Formula & Space group & Theory & Bulk elastic modulus [GPa] \\
\hline
ZnRh$_{2}$Y$_{3}$Mg$_{3}$ & P$\bar{6}$2m & PET-OMAD-S (machine-learned potential) & 73 \\
TaYN$_{2}$O & Ima2 & MACE-MPA-0+D3(BJ) (machine-learned potential) & 229 \\
V$_{2}$NbS$_{6}$ & Cm & rVV10 & 50 \\
Al$_{4}$Pd$_{3}$Mn & P4/mmm & DFT (PBEsol) & 166 \\